Calculated properties

| Compound | System | Theory | Remark | log10 of the rate constant from the adsorbed state in s⁻¹ at 250 °C |
|---|---|---|---|---|
| a-SiO2 with an OH site density of 4.1 sites/nm² | reaction [C2H3O2]* + HfCpCl3 → Cl* + [C2H3O2]Hf(C5H5)Cl2 (HfCpCl3 = trichloro(cyclopentadienyl)hafnium) at a full inhibitor layer of acetic acid (bound by AcOH + OH* → C2H3O2* + H2O; 3.4 per nm²), less one molecule per cell,, surface cell area 1.45 nm², p = 10 Pa | transition-state theory on rev-vdW-DF2//r2SCAN+rVV10 | not checked against measurements; an unconfirmed saddle; one patch of a glass that a learned potential made; the slab has a lower form; with estimated vibrations | 2.4 |